Within optB88-vdW//rev-vdW-DF2, the reaction TaI* → Ta* + I* on Si-terminated TaSi2(10-12) precovered with 15.7 Si per nm² (1.53 nm² cell) (remark: the same calculation in rev-vdW-DF2 missed its lab check on clean surfaces' barriers; the surface itself rearranges; the layer rearranges into a lower form than its reference; counts from the reactant's rearranged layer; the top may be too high, as its layer is in a higher form than the reactant's; the layer is metastable) is found to have an intrinsic activation energy of the surface step, from the adsorbed reactant of 0.95 eV. Within rev-vdW-DF2//r²SCAN+rVV10, the reaction Ga(C2H5)* + F* + C2H6(g) → Ga(C2H5)2* + HF(g) at a top Ga atom (originally bonded to 5 F) on GaF$_3$(01-12), fivefold site (2.01 nm² cell) (remark: not checked against measurements; a state may be metastable) is found to have a reaction energy for uptake of the ligand of 1.80 eV. Within r²SCAN+rVV10, a gain peak (mostly the Si-H stretch of SiH bonded to three Si) in the infrared difference spectrum (after less before, reacting groups only, field normal to the surface, 20 cm-1 line width) of the step SiH2Cl2(g) → SiH2Cl* + Cl* (at two bonded surface atoms (bare Si and bare Ge)) on Si(110) with adsorbed H covering the rest of the surface (1.3 nm² cell) (remark: the product may have lower forms) is found to have a harm. freq. of 2183 cm-1. Within r2SCAN, intergranular diffusion of F along the Σ13 (431)[-111] symmetric tilt grain boundary of bcc Mo (remark: this method missed its lab check) is found to have a segregation energy relative to the most stable site in bulk Mo (negative = favourable) of -2.41 eV. SiH2Cl2 adsorbed on Ge(110), with one H on each top Ge atom (coverage 0.74 per nm², intact) was studied in ωB97M-V//r²SCAN+rVV10 (remark: not checked against measurements), where its adsorption energy (negative if bound) equals -0.33 eV. Within LAK on r²SCAN geometries, an O atom (of a hydroxyl; neighbours Ga at 1.92 Å (which has 5 O), In at 2.21 Å (6 O); H at 0.968 Å; 0.97 Å from the defect) at interstitial H (charge -1; as a hydroxyl; nearest metals Ga at 2.4 Å, In at 2.8 Å, Zn at 2.9 Å, Zn at 3.0 Å and Ga at 3.6 Å) in amorphous oxide with a metal composition of In:Ga:Zn = 3:2:1 (remark: such values missed their lab check; a learned potential made the glass; it may ionize in a larger cell; metals trap two of the electrons, and in HSE06 such forms are almost never as stable as charge +1; includes a lasting rearrangement of the glass; the sign means little, as η is near 1) is found to have an electric quadrupole coupling constant C_Q of the O-17 nucleus of 6.87 MHz and a η$_Q$ of 0.96. Within harmonic transition-state theory on optB88-vdW//rev-vdW-DF2, SiH$_3$CH$_3$* → CH$_3$* + SiH$_3$* on silicon-terminated tetragonal MoSi$_2$(112) with 1.8 preadsorbed C$_6$H$_6$/nm² (1.65 nm² cell) (remark: the same calculation in rev-vdW-DF2 missed its lab check on clean surfaces' barriers) is found to have a log10(k$_f$/s⁻¹) at 200 °C of -7.5, a log10(k$_f$/s⁻¹) at 300 °C of -4.3, a log10(k$_f$/s⁻¹) at 400 °C of -2.1 and a log10 of the reactive sticking coefficient at 300 °C, neglecting site blocking by the layer of -14.8. A Ga atom (bonded to 4 O at 1.84 to 1.88 Å) in amorphous oxide with a metal composition of In:Ga:Zn = 4:1:1 (defect-free, quenched sample 7) was studied in HSE06 on r²SCAN geometries (remark: such values missed their lab check; a learned potential made the glass), where its gallium-71 quadrupolar coupling C_Q equals 12.7 MHz. The reaction PH3(g) → PH2* + H* (dissociative adsorption) at the two atoms of one dimer (bare C and bare C) on otherwise H-covered diamond(001)-2×1 (1.01 nm² cell) was studied in HSE06-D3(BJ)//r²SCAN+rVV10 (remark: not checked against measurements), where its adsorption energy before reaction, E(adsorbed) − E(separated) equals -0.27 eV and its energy of the product relative to the separated reactants equals -3.39 eV. Within HSE06-D3(BJ)//r²SCAN+rVV10 with a ωB97M-V cluster correction, the etch step (*O)3Si(OH) + HF(g) + H2O(g) → (*O)2SiF(OH) + *OH + H2O(g) (HF breaking the Si-O back bond, with H2O as the proton's relay) on amorphous SiO2 with 2.1 OSiMe3 and 2.1 OH per nm² (at the Si that starts bonded to O at 1.60, O at 1.61, O at 1.62 and O at 1.65 Å, whose 1.61 Å bond breaks, 1.45 nm² cell) (remark: not checked against measurements; one patch of a glass that a learned potential made; one site of one small amorphous model) is found to have a simultaneous adsorption energy of both reactant molecules (below zero when bound) of -1.06 eV and an E(separated products) − E(separated reactants) of 0.79 eV. Si–N bond cleavage by F⁻ in the silicon nitride cluster model Si(NHSiH$_3$)F$_2$-NHSiH$_3$ in aqueous solution (3 further explicit waters, etchant at 1 mol/L, an alternative to the lowest path found, associative path) was studied in ωB97M-V/C-PCM//B3LYP-D4 (remark: this method missed its lab check; ωB97M-V's Si-N barriers are far below those from measured etch rates), where its Gibbs free energy barrier at 25 °C (largest rise from the reactants or any preceding minimum) equals 63.6 kJ/mol. Within rev-vdW-DF2, the dissociation of adsorbed BBr$_2$ into adsorbed BBr and Br on W(110) is found to have a B-Br separation at the saddle point for the dissociating bond of 2.24 Å, a magnitude of the TS imaginary frequency with the slab atoms held fixed of 41 cm-1, a total net Bader charge of the adsorbed species in the TS geometry of -0.91 e and a ZPE correction to the forward barrier of -0.01 eV. Ru migration by the interstitial mechanism in wurtzite BeO (space group P63mc) (path: the lowest for long-range travel within one plane, charge +1) was studied in PBEsol (remark: a rival form or path lies close; not checked against measurements), where its volume of migration, defined as +∂E$_m$/∂p equals -1.0 Å^3. The reaction Si-Si + HCl → Si-Cl + H-Si of one molecule with one Si-Si bond in amorphous SiOₓ with x = 1.75 (modelled as Si40O70) (at one 2.29 Å bond picked as typical, with the attacked Si bonded to 3 O and 1 Si, and the leaving Si to 3 O and 1 Si at angles of 108°, 109° and 111° to the bond) was studied in rev-vdW-DF2 on r²SCAN+rVV10 geometries (remark: the same calculation in r2SCAN+rVV10 missed its lab check on reaction energies; the glass is a bond-switching model), where its reaction energy relative to the gas-phase molecule and the pristine glass (negative = exothermic) equals 0.66 eV. SiH$_2$CH$_2$CHCH$_2$* dissociation to CH$_2$CHCH$_2$* and SiH$_2$* on the mixed Ni/Si termination of NiSi(010) (b < a < c setting) was studied in r²SCAN+rVV10//rev-vdW-DF2 (remark: not checked against measurements), where its reaction energy with each species adsorbed separately equals -0.21 eV. Within r²SCAN+rVV10, EtNH2 adsorbed on bare monoclinic ZrO2(-111) (coverage 0.75 per nm², intact) is found to have an adsorption energy (negative if bound) of -1.57 eV.